Simulation summary

Formula & Space group & Case & Theory & Remark & Result \\
\hline
SiGe & P3m1 & +0.75% uniaxial strain along [0001] & PET-OMat-S (machine-learned potential) & - & average volume per atom 22 Å³/atom \\
PbSi$_{5}$Ge$_{6}$ & P3m1, trigonal & - & r2SCAN & doubtful: it includes the strain energy of another functional's geometry & formation enthalpy 0.1 eV per atom \\
body-centered cubic Si & Im-3m, cubic & - & LAK & - & average DOS within approximately ±0.4 eV of the Fermi level 0.431 states/eV per atom \\
CdGe2HfO5 & P3m1 & - & PBE & doubtful: it includes the strain energy of another functional's geometry & formation enthalpy -1.5 eV per atom \\
W2S3Se & Cm & - & GFN1-xTB (tight binding) & doubtful & electron effective mass m* 0.72 mₑ \\
K$_{4}$NiCr$_{2}$O$_{6}$ & C2/m, monoclinic & - & r2SCAN & - & magnetic moment per atom 0.0 μB/atom \\
PbSiCSn & R3m, rhombohedral & - & r²SCAN+rVV10 & - & average DOS within approximately ±0.2 eV of the Fermi level 0.340 states/eV per atom; average band velocity magnitude at E$_{F}$ 8.608 10⁵ m/s \\
InGaAsSb & R3m, rhombohedral & - & TPSS & doubtful: it includes the strain energy of another functional's geometry & formation enthalpy -0.2 eV per atom \\